DFT results

We ran rev-vdW-DF2 on the reaction TaF5* → TaF4* + F* on Si-terminated TaSi2(10-12) precovered with 15.7 F per nm² (1.53 nm² cell) (remark: the layer has a lower arrangement that the search missed; the surface itself rearranges; counts from the reactant's rearranged layer; the search may have missed a lower arrangement of the layer; may include a further rebuilding of the surface) and found that its Ta-F bond length in the transition state (breaking bond) is 3.29 Å, its ν‡ (magnitude of the imaginary frequency, fixed slab) is 19 cm⁻¹, its net Bader charge on the adsorbate in the activated complex is -0.76 e and its ZPE correction to Ea,fwd is 0.00 eV.